First-principles data

[transition-state theory on r2SCAN+rVV10] pristine Ru(0001), reaction Ru(tmm)(CO)3 → C7H5O3Ru* + H* (by C-H scission; Ru(tmm)(CO)3 = tricarbonyl(trimethylenemethane)ruthenium) at a full inhibitor layer of (tert-butyl)(dimethylamino)dimethylsilane (bound by SiMe2(tBu)(NMe2) → SiC8H20N* + ½ H2; 1.9 per nm²), 1.57 nm² periodic slab, gas held at 10 Pa (remark: not checked against measurements; an unconfirmed saddle; assumes that the H is carried off; the inhibitors move aside, over an unknown barrier; with estimated vibrations): lg(r_net / s⁻¹) per site, competing pathways excluded, T = 150 °C = -9.5, lg(r_net / s⁻¹) per site, competing pathways excluded, T = 250 °C = -7.9, lg(r_net / s⁻¹) per site, competing pathways excluded, T = 350 °C = -6.8
[transition-state theory on r2SCAN+rVV10] amorphous WO3 with 4.1 OH per nm² (a model of tungsten's native oxide), carrying the product of O-H* + Ru(dmpd)2 → O-Ru(dmpd)* + Hdmpd, reaction Ru(dmpd)* + H2 → RuH* + Hdmpd, 1.46 nm² periodic slab, gas held at 10 Pa (remark: not checked against measurements; a structure isn't fully relaxed; one patch of a glass that a learned potential made; the precursor's own reaction is doubtful; the product can fall back, so it assumes a further step that takes 1 s): lg(r_net / s⁻¹) per site, competing pathways excluded, T = 150 °C = -7.9, lg(r_net / s⁻¹) per site, competing pathways excluded, T = 250 °C = -8.5, lg(r_net / s⁻¹) per site, competing pathways excluded, T = 350 °C = -8.9, lg(r_net / s⁻¹) per site, competing pathways excluded, T = 450 °C = -9.2
[transition-state theory on rev-vdW-DF2//r2SCAN+rVV10] pristine Cu(111), reaction Ru(EtCp)2 → C14H17Ru* + H* (by C-H scission; Ru(EtCp)2 = bis(ethylcyclopentadienyl)ruthenium) at a full inhibitor layer of imidazole (bound by imidazole → C3H3N2* + ½ H2; 6.1 per nm²), less one molecule per cell,, 1.48 nm² periodic slab, gas held at 10 Pa (remark: not checked against measurements; assumes that the H is carried off; with estimated vibrations): lg(r_net / s⁻¹) per site, competing pathways excluded, T = 150 °C = -18.9, lg(r_net / s⁻¹) per site, competing pathways excluded, T = 250 °C = -15.4, lg(r_net / s⁻¹) per site, competing pathways excluded, T = 350 °C = -13.0
[transition-state theory on r2SCAN+rVV10] amorphous HfO2 with 6.7×10¹⁴ OH/cm², reaction O-[C4H12NSi]* + MoO2Cl2 → O-MoO2Cl* + [C4H12NSi]Cl at a full inhibitor layer of bis(dimethylamino)dimethylsilane (bound by SiMe2(NMe2)2 + H* → SiC4H12N* + C2H7N; 1.7 per nm²), less one molecule per cell,, 1.19 nm² periodic slab, gas held at 10 Pa (remark: not checked against measurements; one patch of a glass that a learned potential made; with estimated vibrations): lg(r_net / s⁻¹) per site, competing pathways excluded, T = 250 °C = -5.3, lg(r_net / s⁻¹) per site, competing pathways excluded, T = 400 °C = -3.8, lg(r_net / s⁻¹) per site, competing pathways excluded, T = 550 °C = -3.3